Computed values

Q: What does RPBE on rescaled rev-vdW-DF2 geometries give for substitutional I at the Co site 3.8 Å below the Si-terminated CoSi2(111) surface (remark: the same calculation in rev-vdW-DF2 missed its lab check on pure metals; the thin clean slab is slightly more stable with its upper planes slid)?
A: The substitutional defect formation energy E_f (I source: gaseous HI − ½ H2, Co sink: ferromagnetic solid Co) is 5.02 eV.

Task: estimate the RPBE result for the hcp Ru(0001) / 14.7 O atoms per nm² / CsCl-type NiAl(110) junction (listed from the bottom up, matched at 13:7 surface cells, strained by up to 1.1%, close-packed rows parallel) (remark: the same calculation in r2SCAN missed its lab check; an idealized interface; the parted faces rebuild; a lower structure may exist).
Answer: work of separation for the easiest cleavage plane 1.48 J/m²

Task: estimate the r²SCAN+rVV10 result for an inhibitor layer of aniline (bound by aniline → C6H6N* + ½ H2) on clean Co(0001) surface (1.47 nm² cell, 0.7 molecules per nm²).
Answer: fraction of surface area covered by the molecules' vdW spheres 0.26, widest opening diameter 7.9 angstrom and mean thickness of the molecular layer, from the surface to each molecule's top atom 2.6 angstrom

Q: What does PBEsol ΔSCF on r²SCAN+rVV10 geometries give for a surface Ga atom (bonded to 3 N, and to O of the adsorbate; level with the adsorbate-free surface's top heavy atom) beside the adsorbed product of the step MoO2Cl2 → MoO2Cl* + Cl* on bare (10-10) face of GaN (coverage 1.01 per nm²) (remark: its lab check passed, but had no case like this; the product may have lower forms)?
A: The ΔBE(Ga 2p3/2) vs. the substrate peak is 0.15 eV.